formula, method, remark, per-path rate constant for hopping in the lowest-barrier direction at 25 °C [s⁻¹], per-path rate constant for hopping in the lowest-barrier direction at 100 °C [s⁻¹], per-path rate constant for hopping in the lowest-barrier direction at 250 °C [s⁻¹], per-path rate constant for hopping in the lowest-barrier direction at 400 °C [s⁻¹]
a single Ru adatom on Cu(100) with Pt in a quarter of its top layer, transition-state theory on PBEsol with r²SCAN+rVV10's prefactor, "not checked against measurements; the adatom is metastable, as it's lower once it enters or rearranges the surface; the added element's arrangement is assumed", 0.00032, 0.55, 2700, 290000